When tetragonal MnRb₂Br₄ [I4/mmm] is calculated with constrained RPA (on PBEsol's bands without spin), the repulsion U in the frontier d bands by constrained RPA is 4.5 eV, the Hund's coupling J in the frontier d bands by constrained RPA is 0.47 eV, the ratio U/W of the frontier d bands by constrained RPA is 1.99 and the ratio of the cost of moving an electron between two ions to its orbitals' spread by hopping is 5.45.